DFT results

crystal; space group; theory; in-plane electron effective mass [m0]; electron effective mass mn* (density of states) [m0]; conduction-band effective DOS at room temperature [cm⁻³]; spacing of the two lowest CBs [eV]; effective hole mass [m0]; intralayer hole effective mass [m0]
monoclinic ordered Ba0.5Ca0.5I2; P2/m; r2SCAN+rVV10; 0.55; 0.94; 2.3e+19; 0.32; 0.98; 1.9